compound, symmetry, theory, result
SrScAu2, "P4/mmm, #123", r2SCAN meta-GGA, n(Sc 3d) per atom summed over filled states 1.9; mean energy of the filled scandium 3d states measured from the Fermi level -2.37 eV; n(Au 5d) per atom summed over filled states 9.7; mean energy of the filled gold 5d states measured from the Fermi level -4.95 eV
Zr5CuSb3, "P6_3/mcm, #193", r2SCAN meta-GGA, n(Zr 4d) per atom summed over filled states 3.3; mean energy of the filled zirconium 4d states measured from the Fermi level -2.05 eV; n(Cu 3d) per atom summed over filled states 9.6; mean energy of the filled copper 3d states measured from the Fermi level -3.37 eV; n(Sb 5s) per atom summed over filled states 1.5; mean energy of the filled antimony 5s states measured from the Fermi level -10.33 eV